Task: estimate the LDA result for MnPtSeS3 (Pm) (remark: not the ground state; doubtful: it includes the strain energy of another functional's geometry).
Answer: energy of mixing ΔE_mix (reference states: MnPtSe4 and MnPtS4, both in space group P2/m) 1.491 meV/atom